Simulation summary

## CF2 adsorbed on amorphous SiO2 (F: 4.1 nm⁻²), coverage 0.69 × 10¹⁴ cm⁻², molecular state
r2SCAN+rVV10 results
remark: one small patch, and a learned potential made the glass; the surface is metastable, as it has a lower form; at best metastable, as a reacted form is lower in r2SCAN+rVV10
adsorption-induced deformation energy of the surface: 0.02 eV
adsorbate distortion energy: 0.00 eV
interaction energy of the deformed adsorbate and surface: -0.34 eV
non-local dispersion part of the adsorption energy: -0.16 eV
ΔZPE_ads: 0.03 eV
highest harmonic wavenumber of the adsorbate: 1222 cm-1

## MoF6 adsorption on fluorinated monoclinic HfO2(001), bridging F coverage 7.6 nm⁻², coverage 0.95 × 10¹⁴ cm⁻², molecular state
r2SCAN+rVV10 results
remark: partly dissociated, with a bond stretched by over 18%; one of several forms of this termination; the surface is metastable, as it has a lower form; at best metastable, as a reacted form is lower in r2SCAN+rVV10
adsorption-induced deformation energy of the surface: 1.94 eV
adsorbate distortion energy: 3.43 eV
interaction energy of the deformed adsorbate and surface: -7.02 eV
non-local dispersion part of the adsorption energy: -0.53 eV